r²SCAN predicts that Fr2Al2Sb2O7 (P-3m1) has an O 2p electron count per atom (filled states) of 5.2 and a DOS-weighted average of E − E_VBM over occupied O 2p states of -2.06 eV.